* adsorbed CH<sub>2</sub>C(O)CHCO on Co(0001): RPBE//rev-vdW-DF2 (remark: the same calculation in rev-vdW-DF2 missed its lab check) formation energy (against CH4(g), H2O(g) and H2(g)) 7.01 eV
* V_N near the Al<sub>2</sub>O<sub>3</sub>/GaN(0001) interface, 1.5 Å into the GaN from its (0001) gallium-face interface with Al<sub>2</sub>O<sub>3</sub> (interface 1): HISS (remark: one site in one model; one charge is only metastable; the defect moves or rebonds away from this site; includes a wider rearrangement of the stack; the same calculation in HSE06 missed its lab check) transition level above valence band of GaN (+1/0) 4.55 eV
* SiH<sub>3</sub>OC(CH<sub>3</sub>)(CHC(CH<sub>3</sub>)(O))/CoSi(100) (Co/Si termination): rev-vdW-DF2 (remark: a lower, chelated state may have been missed) shortest bond from adsorbate C to surface Co 2.10 Å, shortest bond from adsorbate O to surface Si 1.71 Å, shortest bond from adsorbate Si to surface Co 2.27 Å, shortest bond from adsorbate H to surface Co 1.51 Å, longest C-C bond length within the adsorbate 1.50 Å, longest C-O bond length within the adsorbate 1.40 Å
* amorphous InGaZnO4 (cooled at 270 K/ps), O atom (bonded to 3 In and 1 Zn; 2.63 Å from the defect) at an O vacancy holding one H (charge -1; as H on metal; the missing O was bonded to 1 In, 1 Ga and 1 Zn; nearest metals Zn at 1.6 Å, In at 2.0 Å, Ga at 2.5 Å, Zn at 3.1 Å and Zn at 3.5 Å): HSE06 on r²SCAN geometries (remark: such values missed their lab check; a learned potential made the glass; it may ionize in a larger cell; metals trap two of the electrons, and in HSE06 such forms are almost never as stable as charge +1; includes a lasting rearrangement of the glass) quadrupole coupling C_Q of ¹⁷O 2.43 MHz
* the reaction SiCl2N(CH3)2* → N(CH3)2* + SiCl2* on Ni-terminated δ-Ni2Si(100) (axes b < a < c): optB88-vdW//rev-vdW-DF2 (remark: the same calculation in rev-vdW-DF2 missed its lab check) activation barrier from the adsorbed reactant 1.30 eV
* isolated neutral Se–Pd diatomic system, spin-polarized (unrestricted), lowest state found: scalar-relativistic ωB97M-V (remark: the basis may hold a barely bound electron too tightly; unlike r2SCAN's) net number of unpaired spins (0.35 Å apart) 2
* a 3-atom Au cluster on bare β-Mo2N(001), lowest form found, unreacted with the surface: RPBE (remark: the same calculation in r2SCAN+rVV10 missed its lab check; the flat form isn't level) binding energy per atom against isolated adatoms (positive if bound) -0.23 eV, energy to detach one atom as an isolated adatom 0.51 eV, energy per atom relative to the bulk metal -0.22 eV, binding energy per atom against free atoms (positive if bound) 2.68 eV
* a-Ga-Zn-O (cation ratio Ga:Zn = 1:2), Ga atom (bonded to 4 O; 3.90 Å from the defect) at interstitial H (charge -1; as H on metal; nearest metals Zn at 1.6 Å, Zn at 1.8 Å, Zn at 2.8 Å, Zn at 3.2 Å and Ga at 3.3 Å): HSE06 on r²SCAN geometries (remark: such values missed their lab check; a learned potential made the glass; usually not the lowest form at this charge; includes a lasting rearrangement of the glass; the sign means little, as η is near 1) quadrupole coupling C_Q of ⁷¹Ga -15.9 MHz
* ZnSe (F-43m), intrinsic stacking fault on (111), under 2% tensile biaxial strain in the plane: HSE06 on r²SCAN geometries step in an electron's potential energy across the fault (going towards the cation face) 0.036 eV
* reaction Ru(acac)* + H* → Ru* + Hacac* on Ru(10-15), Hacac: acetylacetone (enol), acac: acetylacetonate: harmonic transition-state theory on rev-vdW-DF2 (remark: this method missed its lab check on barriers; the saddle is only one stage's, and another may be higher; DFT didn't follow the whole path) log10 of the forward rate constant in s⁻¹ (200 °C, per site at unit coverages) -4.4, log10 of the forward rate constant in s⁻¹ (300 °C, per site at unit coverages) -1.3, log10 of the forward rate constant in s⁻¹ (400 °C, per site at unit coverages) 0.9, log10 of the backward rate constant in s⁻¹ (300 °C, per site at unit coverages) 4.6
* low quartz (SiO<sub>2</sub>), vacant Si site, μ<sub>tot</sub>(q = 0) = 0 μB, μ<sub>tot</sub>(q = -1) = 1 μB, q = -1 in a metastable atomic configuration: HISS (remark: a lower electronic state was found; one charge is never the lowest (negative U); such values missed their lab check) relaxation energy (charge 0, from the geometry of charge -1) 4.22 eV
* the aqueous cleavage of the Hf-O bond of HfF3-OSi(OH)3 (a cluster model of a silicate of Hf) by H3PO4, 3 further explicit waters, etchant at 1 mol/L, a path on which the metal first binds the new group: LC-ωPBE-D3(BJ)/SMD//B3LYP-D4 (remark: this method missed its lab check; rough, as its top isn't a saddle; the metal has fewer neighbors than in many solids, so may react far more easily than its film; the metal may hold too few waters; ωB97M-V's barriers on metals are below measured ones; forms with a further bridge, which can be much lower, were left out) Gibbs energy barrier at 25 °C (largest rise from the reactants or any minimum reached first) 62.5 kJ/mol, log10 of the Eyring rate per bond in s⁻¹ (25 °C, 1 mol/L of etchant) 1.8
* aqueous conversion of [Zr(OH)2(H2O)6]²⁺ (dodecahedral, singlet) to [Zr(OH)2(H2O)4]²⁺ (octahedral, singlet), H₂O(l) used to balance the equation: ωB97M-V/SMD//B3LYP-D4 with no outer waters (remark: not checked against measurements) standard Gibbs energy change at 25 °C -8.0 kJ/mol
* gaseous TaH2⁻, triplet, anion of: tantalum dihydride: r²SCAN-D4//ωB97X-D3(BJ) (remark: the singlet is spin-contaminated, so the true gap is probably about twice this; a ground state's spin is unsure) electronic energy of the singlet relative to the triplet 0.09 eV
* m-ZrO<sub>2</sub>, Pd interstitial defect: r²SCAN with HSE06 band edges (remark: a lower state may be missing; such peaks were too low in GaN) emission peak if radiative (hole capture at charge 0) 1.60 eV
* Cu<sub>2</sub>O(100) with a bridging OH density of 5.6 nm⁻², as a model of the native oxide on Cu, reaction C6H6N* + H2O → aniline + OH* at a full inhibitor layer of aniline (bound by aniline + OH* → C6H6N* + H2O; 4.2 per nm²), slab cell with a surface area of 1.43 nm²: rev-vdW-DF2//r²SCAN+rVV10 (remark: r2SCAN+rVV10 missed its lab check on layers' densities and losses; the gaseous product is hardly bound there) reaction energy (from the separated reactants to the adsorbed products) 0.81 eV